Computed values

Formula	Space group	Theory	Result
BiV3O6	Pna21	r2SCAN+U+rVV10	enthalpy of formation -2.12 eV atom⁻¹
InOsO4	P2/c	DFT (r2SCAN)	average volume per atom 11.8 Å³/atom
BiNiO2F	Cc	hybrid DFT (HSE06)	mean AM spin splitting at the HSE06 level 0.059 eV
Li2CaPaF8	#82	hybrid DFT (HSE06)	calculated band gap 3.36 eV
Sc2CBr2	#164	DFT (r2SCAN)	shear modulus G 21 GPa; tensile modulus 52 GPa
HfFe4Al8	#139	DFT (r2SCAN)	bulk elastic modulus 131 GPa
YNbO3	#139	DFT (r2SCAN)	enthalpy of formation -3.05 eV atom⁻¹
Na5LiB6O12	#5	DFT (r2SCAN)	bulk elastic modulus 54 GPa
B5O3N3	#9	AFQMC on cohesion (with the RPA's size correction)	cohesive energy from auxiliary-field quantum Monte Carlo 6.68 eV atom⁻¹; correlation share of E_coh 26 %
YSc4N5	P63/mmc	DFT (r2SCAN)	ρ 4.70 g/cm³; E_hull (compound itself excluded from the hull) 61 meV/atom; cohesive energy per atom 6.49 eV atom⁻¹
Sc2Ag3Ge3	#6	DFT (r2SCAN)	magnetic moment 0.00 μB per atom
NbFeSb	F-43m	DFT (r2SCAN)	calculated Eg^dir 1.39 eV
Na7AgPd4Te8	#8	r2SCAN+rVV10	enthalpy of formation -0.70 eV atom⁻¹
Ca4MgAgSi2	#140	DFT (r2SCAN)	average volume per atom 24.3 Å³/atom
Cs10Sn4Te3	#121	hybrid DFT (HSE06)	calculated Eg^dir 1.84 eV
Mg3Co2Ru	#164	DFT (PBEsol)	bulk elastic modulus 105 GPa